At the r2SCAN+rVV10 level, BaPd2InSb in P4/nmm shows a density of electronic states at εF of 0.35 per eV per atom.
According to r2SCAN + SOC, H6InLi3 in No. 14 has a SOC-induced valence-band spin splitting of 0.00 meV, a VB spin-splitting coefficient α of 0.00 eV Å, an energy separation of the spin-split conduction bands of 0.00 meV and a conduction-band spin-splitting coefficient α of 0.00 eV Å.